| compound | space group | case | method | remark | result |
|---|---|---|---|---|---|
| MoP | P$\bar{6}$m2 | F interstitial (F$_{\mathrm{i}}$), most favorable position, F surrounded by 3 Mo and 6 P atoms | r2SCAN | - | nearest F–Mo separation 2.06 Å; nearest F–P separation 2.56 Å; d(F–nearest ideal Mo site) 1.87 Å |
| tetragonal BaTiO$_3$ | P4mm | Si incorporated on the O sublattice (Si$_{\mathrm{O}}$), 1b site, 2 Ti neighbours, mean distance 2.05 Å, μ$_i$ = μ$_i$(elemental phase) | HSE06 | the perfect host is probably unstable at 0 K; a lower state may be missing; an unsure finite-size correction; not checked against measurements | midgap formation energy 0.79 eV; lowest-formation-energy charge state at midgap 6 e; formation energy in the +6 charge state with the Fermi level at the valence band maximum -9.25 eV |
| transition structure for the gas-phase insertion reaction between GeH$_4$ and SiHCl to give GeH$_3$SiH$_2$Cl | - | on the singlet potential energy surface | ωB97X-D3(BJ) | - | absolute frequency of the imaginary mode 502 cm⁻¹; net Hirshfeld charge on the first reactant moiety 0.13 e |
| wet chemical oxidation of the Si-Si bond of SiH$_2$(OH)-SiH$_3$ (Si cluster model) with aqueous H$_2$SO$_5$ | - | 3 more explicit waters, c(etchant) = 1 mol/L, etchant preassembled, oxidation in multiple steps | B3LYP-D4/C-PCM | this method missed its lab check | Gibbs free energy rise ΔG (25 °C, between the two barrier-defining points of ωB97M-V) 69.7 kJ/mol |
| HfZrO$_4$ | Pc | Au incorporated on the Hf sublattice (Au$_{\mathrm{Hf}}$), polar orthorhombic phase, Hf and Zr in alternate (001) planes, charge -2, spin 1/2, about C1 symmetry, nucleus: Zr with 7 O at 2.05 to 2.23 Å, 3.44 Å from the atom with the most spin | r2SCAN on HSE06 geometries | hardly checked against measurements for such a metal; the isotropic part is numerically unsure by about 3 MHz; the isotropic part lacks core polarization; in a test radical the isotropic part was over 25% off the all-electron value | isotropic hyperfine parameter a for zirconium-91 2.95 MHz |
| interstitial fluorine at the (310)[001] Σ5 symmetric tilt grain boundary of L1₂ Al$_3$Sc | - | 1 solute atom per 1.06 nm² | r2SCAN | not checked against measurements; on the faces it's nearly two separate defects | ΔW$_{sep}$ per solute atom (Rice-Wang), solute at the most stable site of either fracture surface, negative for embrittlement -1.84 eV; ΔW$_{sep}$ (solute at its lowest-energy fracture-surface site) -0.28 J m⁻²; surface segregation energy from an interstitial site in bulk Al$_3$Sc, solute at its most stable site on either fracture surface (negative if bound) -3.31 eV |
| Si2H6 adsorbed on Si-terminated tetragonal WSi2(112) precovered with 12.9 O per nm² | - | 1.24 nm² cell | optB88-vdW//rev-vdW-DF2 | the same calculation in rev-vdW-DF2 missed its lab check on clean surfaces; the surface itself rearranges; may include a further rebuilding of the surface | chemisorption or physisorption energy (negative if bound) -0.74 eV |
| Be/Si co-substituted GaN in the layered hexagonal phase, kept flat, with cation-site fractions of 16.7% and 16.7%, respectively | - | stress-free, Ga$_{32}$Be$_8$Si$_8$N$_{48}$ SQS supercell, one configuration | PBEsol | not checked against measurements | a lattice parameter 3.196 Å; cell length c 4.667 Å |
| gallium zinc oxide (amorphous, 5 Ga per 1 Zn) | - | O atom (neighbours Ga at 1.85 Å (which has 4 O), Ga at 1.92 Å (4 O), Ga at 1.97 Å (4 O); 1.42 Å from the defect) at an O vacancy (charge +2; the missing O was bonded to 3 Ga; nearest metals Ga at 2.0 Å, Ga at 2.2 Å, Ga at 2.2 Å, Ga at 3.1 Å and Ga at 3.6 Å) | HSE06 on r2SCAN geometries | such values missed their lab check; a learned potential made the glass | C_Q(¹⁷O) 5.39 MHz; quadrupole asymmetry parameter η 0.72 |
| one adsorbed titanium atom at a step with a triangular microfacet (B type) on the (111) surface of platinum | - | - | r2SCAN+rVV10 | this method missed its lab check on barriers; the adatom is metastable, as it's lower once it enters or rearranges the surface; the slab's magnetism may be an artefact | E$_a$ for hopping on the upper terrace 0.221 eV; diffusion barrier for hopping along the lower step edge 0.419 eV; step-descent barrier by hopping, from the upper step edge 0.823 eV; step-edge (Ehrlich–Schwoebel) barrier for interlayer hopping, descent saddle minus terrace saddle 0.745 eV; step-descent barrier by exchange, from the upper step edge 0.056 eV; ES barrier for descent by exchange, E$_{saddle}$(step) − E$_{saddle}$(terrace) -0.022 eV |
| Be/Ge co-substituted AlN in the layered hexagonal phase, kept flat, with cation-site fractions of 25% and 25%, respectively | - | stress-free, Al$_{24}$Be$_{12}$Ge$_{12}$N$_{48}$ SQS supercell, one configuration | r2SCAN | not checked against measurements | total energy difference with respect to the wurtzite phase 381.7 meV per formula unit |
| 2H-MoS$_2$ | P6$_3$/mmc | defect pair of Ti incorporated on the Mo sublattice and O incorporated on the S sublattice (Ti$_{\mathrm{Mo}}$–O$_{\mathrm{S}}$), 2H polytype, at the measured lattice, charge -1, Cs symmetry, local vibrational mode: the 3rd highest of 3, mostly of atoms other than the defect's O, in a phonon gap | HSE06 | its lab check passed, but had no case like this | harmonic wavenumber ν̃ 270 cm⁻¹ |
| α-quartz GeO$_2$ | P3$_1$21 | defect pair of a vacant O site and a vacant Ge site (Vac$_{\mathrm{O}}$–Vac$_{\mathrm{Ge}}$), charge +1, spin 1/2, about C1 symmetry, nucleus: Ge with 4 O at 1.74 to 1.75 Å, 4.42 Å from the atom with the most spin | DD-PBE0 on HSE06 geometries | the isotropic part lacks core polarization | ⁷³Ge Fermi contact hyperfine interaction 0.83 MHz; ⁷³Ge anisotropic hf coupling A$_{aniso}$ (A∥ = A$_{iso}$ + 2A_aniso) -0.02 MHz |
| the reaction Cu(P(CH3)3)(Cp)* → Cu(cyclo[CCHCHCHCH])(P(CH3)3)* + H* on Al-terminated θ-CuAl2(001) precovered with 2.7 CH3CH(CH2)CH3 per nm² | - | 1.83 nm² cell | rev-vdW-DF2 | this method missed its lab check on clean surfaces' barriers; the barrier may be far too high, as the path may not begin at the reactant's lowest pose; the surface itself rearranges; the search may have missed a lower arrangement of the layer | E$_{TS}$ relative to the gas-phase reactant -0.88 eV; ΔE$_{TS}$ relative to the clean surface (gas-phase reference for both) -0.17 eV |
| α-GaN | - | defect pair of Fe incorporated on the Ga sublattice and Be incorporated on the Ga sublattice (Fe$_{\mathrm{Ga}}$–Be$_{\mathrm{Ga}}$), ground-state configuration in each charge state | DD-r2SCAN | not checked against measurements | defect relaxation volume for q = 0 -3.3 Å^3; biaxial strain coefficient of the formation energy, (001) plane, tensile strain positive, charge state q = 0 37 meV/%; strain derivative of the defect formation energy for uniaxial stress along [100] (tensile strain positive), charge state 0, minimum over defect orientations 2 meV/%; dE_f/dε for uniaxial stress ∥ [100] (ε > 0 in tension, q = 0, max. over orientations) 34 meV/% |
| (100) HfF$_4$ | - | ligand transfer F* + In(CH3)3 → CH3* + InF(CH3)2, which hands CH3 to a top Hf atom (originally bonded to 6 F), in-plane supercell area: 1.52 nm2 | r2SCAN+rVV10 | this method missed its lab check on barriers; a more strongly bound state lies off this path | highest overall barrier between any state and a later state, with the desorption step counted 2.15 eV |
| the reaction Hf(N(CH3)2)4* → Hf(N(CH3)2)3* + N(CH3)2* on Si-terminated HfSi(210) (axes b < c < a) | - | - | harmonic transition-state theory on RPBE//rev-vdW-DF2 | the reactant is unbound in this method, so this means little | log10(k$_f$/s⁻¹) at 200 °C 10.5; log10(k$_f$/s⁻¹) at 300 °C 11.0; log10(k$_f$/s⁻¹) at 400 °C 11.3 |
| P substituting for Co at the coincidence interface of Si-terminated CoSi$_2$(111) with Ru(0001) | - | 1 solute per 0.86 nm², 7:13 surface unit cell match, twist angle 5.2°, Ru strain 2% and 2% | r2SCAN | this method missed its lab check; an idealized interface, with no sites tried inside the Ru; the conductor would break within itself first | Rice-Wang change in work of separation per solute atom, solute on the Ru fracture surface (negative if embrittling) -1.88 eV; ΔW$_{sep}$ per unit area, solute staying with the Ru slab on separation -0.35 J m⁻² |
| monoclinic ZrO2 | P21/c | C on O's site next to Mg on Zr's site, charge -1, spin 1/2, on the O site with 3 Zr at a mean 2.09 Å, about C1 symmetry, nucleus: O with 4 Zr at 2.15 to 2.29 Å, 4.77 Å from the atom with the most spin | HSE06 | this charge is never the stable one | a$_{iso}$(¹⁷O) -4.25 MHz; ¹⁷O anisotropic HFCC A$_{aniso}$ (A∥ = A$_{iso}$ + 2A_aniso) -1.10 MHz; C$_Q$(¹⁷O) -0.56 MHz; η 0.70; Voronoi atomic spin population ρ 0.007 electrons; l = 0 projected spin population in the atom's PAW sphere 0.001 electrons |
| Nb$_3$Al | Pm$\bar{3}$n | freestanding 1.01-nm-thick (110)-oriented thin film, 11 atomic planes, both surfaces ending in Nb 0.92 Å above the adjacent Al plane as cut | RPBE on rescaled r2SCAN geometries | this method missed its lab check on elements' work functions | work function Φ 3.39 eV |
| O_i in a-In-Ga-Zn-O (In:Ga:Zn = 1:4:1) | - | site that relaxes to a peroxide ion in charge state 0, with one O bonded to Ga at 1.90 Å and Zn at 2.00 Å and the second O to two Ga at 2.00 and 2.18 Å, E$_F$ = E$_{CBM}$, μ referenced to ½O$_2$ | HISS | a learned potential made the glass; not checked against measurements, and a related check on crystals missed; one site in one model; a lower form exists | E^f (q = -2) -3.07 eV |
| Ni$_2$Si | Pnma | freestanding 0.92-nm-thick (010)-oriented thin film, 5-layer slab at 300 K, current in the [100] direction | RPBE on rescaled r2SCAN geometries | not checked against measurements | ballistic conductance per unit width 7.08 G₀/nm; Sharvin conductance per unit area 0.582 ×10¹⁵ S/m²; ballistic conductance per unit area relative to bulk 0.883; σ/σ$_{bulk}$ in the constant relaxation time approximation with τ = τ$_{bulk}$ 0.617 |
| amorphous SiO$_2$ surface with 4.1 OH groups per square nanometer | - | reaction O-H* + O-BF2* → (O)2BF* + HF (later ligand exchange; following O-H* + BF3 → O-BF2* + HF; the grafted B is bonded to one O and one OH of the surface), computational cell spanning 1.45 nm^2 | r2SCAN+rVV10 | one patch of a glass that a learned potential made | TS bond length of the new H-F bond 1.24 Å; saddle-point distance R(O···H) of the bond broken in the reaction 2.69 Å; saddle-point distance R(B···F) of the bond broken in the reaction 1.68 Å; imaginary wavenumber of the transition state (lower limit) 425 cm⁻¹ |
| near-interfacial O_i defect in a SiO$_2$/Si$_3$N$_4$ stack | - | 3.0 Å from interface 1 in a-SiO$_2$, bonded to 2 Si for q = 0 and to 2 Si for q = -2 | r2SCAN | one site in one model; the defect moves or rebonds away from this site; not converged with the cell's size; its depth differs with its charge; the same calculation in HSE06 missed its lab check | U_eff (q = -1) 0.02 eV |